First-principles data

## C3H15Mo3N3S4 in P-1
r2SCAN+rVV10 shifted to the HSE06 gap results
theoretical energy difference ΔE (absorption onset minus band gap): 0.02 eV
direct absorption edge (α = 10 μm⁻¹): 1.21 eV
direct absorption coefficient at 589 nm: 0.00 per μm
photovoltaic efficiency limit of a 0.5 μm film from direct optical transitions: 20.2 %

## ScRuGe in Pnma
r2SCAN meta-GGA results
shortest Ru–Ge bond length: 2.47 Å
shortest Sc–Ru bond length: 2.81 Å